Calculated properties

compound	symmetry	method	ΔE_mix vs. Pm-3m Pd3In and Pm-3m Pd3Pb [meV per atom]
Pd12InPb3	Im-3m	DFT (LDA)	2.267